Formula  Symmetry  Case  Method  Remark  Change in the rigid work of separation per Ti atom (from the pure crystal's) [eV]  Peak traction (in rigid separation, estimated at r2SCAN's peak opening) [GPa]  Relative change in the peak traction (from the pure crystal's, estimated at r2SCAN's peak opening) [%]
cobalt disilicide  Fm-3m, cubic  (111) cleavage with Ti replacing Co atoms at the fracture plane, CaF2-type structure, Ti areal density 2.05 nm⁻² or 1 per 4 in-plane primitive cells, neutral supercell, cut between layers spaced 1.53 Å, Si outermost on both faces  r2SCAN+rVV10 on r2SCAN geometries  not checked against measurements  -0.70  30.5  -4.1